DFT-HSE06 predicts that Te on the Cl site in monoclinic Cs₂HfF₄Cl₂ in C2/m, No. 12 (1 out of 8) has a computed widest gap near the Fermi level of 3.277 eV, a computed gap between filled and empty levels of 1.406 eV, a net spin moment of the cell of 1 μB and a largest spin moment on one atom of 0.618 μB.
v2-sregTM gives tetragonal Hf₂MnIn (110) in P4/mmm, No. 123 (slab thickness = 8.9 Å) a work function of 4.46 eV.
rev-vdW-DF2 predicts that monoclinic PtGaS in P2₁, No. 4 (remark: doubtful: the gap is so narrow that the bands may be inverted) has a mean electron effective mass of 0.48 m_e.
DFT-PBEsol gives a neutral vacancy on the Ru sublattice in trigonal Mo₂CrRuN₄ in P3m1, No. 156 (32-atom supercell) a density of states within about 0.4 eV of the Fermi level of 0.504 states/eV per atom.